DFT results

crystal	symmetry	system	functional	remark	result
Si (Fd-3m) doped with 1.56 at.% substitutional C (7.7×10²⁰ cm⁻³)	-	periodic dopants in charge state q = 0, undoped lattice parameters from r2SCAN, w/o SOC	HSE06 on r2SCAN geometries	not checked against measurements	doping-induced valence band edge shift (aligned at the host cores) 0.003 eV; band-unfolding weight of the VBM state 96 %; C character of the VBM 1.4 %; EC(doped) − EC(undoped) with the host cores aligned 0.001 eV; unfolded spectral weight of the conduction band minimum 94 %; CBM weight on C 1.8 %
cubic molybdenum (Mo)	#229	isolated 1.1 nm thick (100) slab, 7-atomic-layer slab, ordered N adsorption on the top side at a coverage of 10.1 × 10¹⁴ atoms/cm²	PBEsol on rescaled r2SCAN geometries	this method missed its lab check on elements' work functions	(Φ_top + Φ_bottom)/2 3.83 eV
Ga-Zn-O in the amorphous phase (Ga:Zn at. ratio 1:1)	-	O atom (neighbours Ga at 1.86 Å (which has 5 O), Zn at 1.92 Å (4 O), Zn at 1.95 Å (3 O); 5.43 Å from the defect) at an O vacancy holding one H (charge 0; as H on metal; the missing O was bonded to 2 Ga and 2 Zn; nearest metals Zn at 1.9 Å, Zn at 2.0 Å, Ga at 2.4 Å, Ga at 2.4 Å and Zn at 3.1 Å)	DFT-r2SCAN	a learned potential made the glass; this form is never the stable one in HSE06	s-like net spin within the atom's PAW radius 0.005 electrons; p-orbital spin population in the atom's PAW sphere 0.049 electrons
monoclinic IGZO (InGaZnO4)	#10	N interstitial (N_i), ordered cations, spin moment of 0 μB in the +5 charge state and 1 μB in the +4 charge state	DD-r2SCAN	a lower electronic state was found; one charge is never the lowest (negative U); an unsure charge correction; other motions may carry the capture; such barriers missed their lab check, and real ones can be far lower	Marcus activation energy for electron capture by the defect in charge state +5 0.37 eV
the gas-phase dissociative ionization e⁻ + CH2 → CH + H⁺ + 2 e⁻	-	-	PBE0-D3(BJ)//ωB97X-D3(BJ)	not checked against measurements	reaction threshold energy from thermochemistry at 0 K 18.14 eV
3R-MoS2	R3m	B on S's site, on the 3a site with 3 Mo neighbours at a mean 2.40 Å	DD-RSH-CAM	-	highest stable defect charge state 0.00 e; lowest stable charge state -1 e
reaction CHCHCHCHCH* + O* → CHCHCHCHC* + OH* on the Ru(10-11) surface	-	-	rev-vdW-DF2	-	dTS(C-H), breaking bond 1.30 angstrom; forming H-O bond distance at the TS 1.39 angstrom; TS imaginary mode frequency with a frozen slab (absolute value) 1283 cm-1; net adsorbate charge at the transition state from Bader analysis -1.49 e; zero-point energy correction to the forward activation energy -0.10 eV
a-SiO2 with an OH site density of 4.1 sites/nm²	-	reaction O-H* + MoCp2H2 → O-MoH2(C5H5)* + CpH (MoCp2H2 = bis(cyclopentadienyl)dihydridomolybdenum), surface cell area 1.45 nm², p = 10 Pa	transition-state theory on ωB97M-V//r2SCAN+rVV10	r2SCAN+rVV10 missed its lab check on sticking probabilities; one patch of a glass that a learned potential made; the adsorbed and transition states count from slightly different forms of the surface; the reference surface relaxed to a lower form; the slab has a lower form; with estimated vibrations	log k (base 10, k in s⁻¹) for the surface reaction from the adsorbed state at 250 °C -0.9
vacancy-compensated, anion-doped Pca2₁ HfO2 with N on 3.12% of anion sites and 1.56% of O sites empty	-	no applied stress or strain, modeled with a Hf32O61N2 cell	DFT-PBEsol	-	mean static k value at fixed strain 22.1; static relative permittivity εr along the long axis a at constant strain 20.0; static relative permittivity εr along the b axis at constant strain 23.7; static dielectric tensor component ε33 at fixed strain, with 3 along the polar axis c 22.6
NCO⁻ formation from AsCl2(NCO) by gas-phase DEA with loss of neutral AsCl2	-	-	CCSD(T)//ωB97X-D3(BJ)	not checked against measurements	reaction threshold energy from thermochemistry at 0 K -0.29 eV
amorphous 3:1:2 indium-gallium-zinc oxide	-	Zn atom (bonded to 4 O; 3.69 Å from the defect) at an O vacancy holding one H (charge +1; as H on metal; the missing O was bonded to 4 In; nearest metals In at 2.1 Å, In at 2.3 Å, In at 2.3 Å, In at 2.5 Å and Ga at 3.5 Å)	DFT-r2SCAN	not checked against measurements; a learned potential made the glass; without the cell's charged background, about 0.2 eV higher per unit of positive charge; with the core hole its sign may differ	initial-state Zn 1s binding energy relative to the average for zinc in the defect-free film -0.35 eV; defect-induced initial-state shift in the Zn 1s binding energy of the same atom 0.02 eV
cubic nickel monoaluminide (NiAl)	#221	under [111] uniaxial compressive stress	DFT-r2SCAN	-	ΔV/V0 at a compressive strain of 0.8% -0.5 %; ΔV/V0 at a compressive strain of 2% -1.2 %; ΔV/V0 at a compressive strain of 4% -2.5 %; ΔV/V0 at a compressive strain of 6% -3.7 %; ΔV/V0 at a compressive strain of 8% -5.0 %; ΔV/V0 at a compressive strain of 10% -6.3 %
zinc-blende ZnSe	F-43m	Au on Zn's site	DFT-r2SCAN	-	Bader charge of the Au atom in charge state -1 -0.02 e
two-atom system of uncharged Ti and Sb in free space	-	lowest electronic state found, relative to the separated-atom limit	scalar-relativistic Hartree-Fock	not checked against measurements	V(r = 0.6 Å) 1058.9 eV; V(r = 0.7 Å) 618.4 eV; V(r = 0.8 Å) 387.4 eV; V(r = 0.9 Å) 256.1 eV; V(r = 1 Å) 174.3 eV; V(r = 1.1 Å) 119.6 eV
OH/NH-covered β-Si3N4(0001), with 6.0 OH nm⁻² and 6.0 NH nm⁻²	-	reaction Mo(C6H6)2 → Mo(C6H6)* + C6H6, A = 1.50 nm² per cell	HSE06-D3(BJ)//r2SCAN+rVV10	r2SCAN+rVV10 missed its lab check on barriers; a lower path may exist; a structure isn't fully relaxed; from a constrained structure, not a true saddle; the slab has a lower form	ΔE‡ relative to the separated reactants 2.11 eV
clean TiN(100)	-	reaction Ru(EtCp)(dmpd) → Ru(EtCp)* + dmpd* (Ru(EtCp)(dmpd) = (2,4-dimethylpentadienyl)(ethylcyclopentadienyl)ruthenium) at a full inhibitor layer of acetic acid (bound by AcOH → C2H3O2* + ½ H2; 5.6 per nm²), surface cell area 1.78 nm², p = 10 Pa	transition-state theory on rev-vdW-DF2//r2SCAN+rVV10	not checked against measurements; from a constrained structure, not a true saddle; its electronic state is in doubt; with estimated vibrations	log k (base 10, k in s⁻¹) for the surface reaction from the adsorbed state at 250 °C -58.0
hydroxylated monoclinic ZrO2 (-111) surface with a bridging OH density of 4.5 nm⁻²	-	reaction [C6H6N]* + Hf(NMe2)4 → NMe2* + [C6H6N]Hf(NMe2)3* (Hf(NMe2)4 = tetrakis(dimethylamido)hafnium) at a full inhibitor layer of aniline (bound by aniline + OH* → C6H6N* + H2O; 2.3 per nm²), surface cell area 1.33 nm², p = 10 Pa	transition-state theory on ωB97M-V//r2SCAN+rVV10	not checked against measurements; from a constrained structure, not a true saddle; in the adsorbed product the ligand only bridges to the surface; the product can fall back, so it assumes a further step that takes 1 s; the top may be a constrained point on the way into the layer; with estimated vibrations	log10 of the net rate per site in s⁻¹ at 150 °C, ignoring competing reactions -9.8; log10 of the net rate per site in s⁻¹ at 250 °C, ignoring competing reactions -12.0; log10 of the net rate per site in s⁻¹ at 350 °C, ignoring competing reactions -13.5
monoclinic hafnium oxide	#14	Rh substitutional on Hf (Rh_Hf), overall spin moment 3 μB when the defect charge is +2, 2 μB when it is +1	HSE06 + one-dimensional multiphonon theory	the same atoms are lower as another defect; the spin is unsure; the host also self-traps holes; such values missed their lab check badly, and real capture can be far faster	hole trapping cross-section at 300 K, direct multiphonon mechanism, trap charge +1 before capture 1.3e-20 cm²; hole trapping cross-section at 150 K, direct multiphonon mechanism, trap charge +1 before capture 3e-22 cm²; hole trapping cross-section at 450 K, direct multiphonon mechanism, trap charge +1 before capture 8e-20 cm²; hole trapping coefficient at 300 K via direct multiphonon emission, trap charge state +1 prior to capture 8.7e-14 cm³/s; Ea of the hole-capture cross-section σp(T) around 300 K (initial charge state q = +1) 0.13 eV
amorphous 1:2:1 indium-gallium-zinc oxide	-	Ga atom (bonded to 4 O; 2.79 Å from the defect) at interstitial H (charge -1; as a hydroxyl; nearest metals Ga at 2.4 Å, In at 2.5 Å, Ga at 2.8 Å, Ga at 2.9 Å and In at 3.0 Å)	LAK on r2SCAN geometries	such values missed their lab check; a learned potential made the glass; it may ionize in a larger cell; metals trap two of the electrons, and in HSE06 such forms are almost never as stable as charge +1; includes a lasting rearrangement of the glass; the sign means little, as η is near 1	⁷¹Ga C_Q 9.2 MHz
MeOH adsorbed on Ge(100)-(2×1), with one H on each dimer atom	-	non-dissociative adsorption, θ = 0.78 nm⁻²	r2SCAN+rVV10	not checked against measurements	adsorption energy (negative if bound) -0.31 eV
α-alumina	-	defect pair of a C substitutional on O and the H interstitial (C_O–H_i), charge state +1	DFT-r2SCAN	-	mean Bader charge on 2 O atoms at 2.7 Å from the defect centre -1.67 e; Bader charge of one O atom 2.8 Å from the defect center -1.68 e; Bader charge of one Al atom 2.8 Å from the defect center 2.51 e; Bader charge of one Al atom 2.9 Å from the defect center 2.51 e; Bader charge of one O atom 3.0 Å from the defect center -1.66 e; mean Bader charge on 2 O atoms at 4.2 Å from the defect centre -1.67 e
zincblende Si0.5Ge0.5	-	defect pair of a Si monovacancy and the F interstitial (V_Si–F_i), ordered compound, not a random alloy, M_tot(q = -1) = 2 μB, M_tot(q = -2) = 1 μB	DD-r2SCAN	the same atoms are lower as another defect; the spin is unsure	(-/2-) CTL above the VBM 1.01 eV; (-/2-) CTL below the CBM 0.08 eV
calcium- and silicon-codoped wurtzite AlN, with 16.7% and 16.7% of cation sites occupied, respectively	-	(0001)-oriented film at -3% biaxial strain, single Al32Ca8Si8N48 special quasirandom structure	r2SCAN+rVV10	-	mean Born effective charge of Al, ⊥ c 2.57 e; mean Born effective charge of aluminum parallel to the c axis 2.70 e; mean Born effective charge of Ca, ⊥ c 2.23 e; mean Born effective charge of calcium parallel to the c axis 2.21 e; mean Born effective charge of Si, ⊥ c 3.09 e; mean Born effective charge of silicon parallel to the c axis 3.21 e
bare wurtzite ZnO(10-10)	-	ordered monolayer of the thiol C12H26S (R-SH → RS* + H*, R = dodecyl, H* on a surface anion)	r2SCAN+rVV10 on rev-vdW-DF2 geometries	this kind of calculation missed its lab check	energetically most favorable coverage on a per-molecule basis (out of 2.98, 3.98 and 4.47) 2.98 molecules/nm²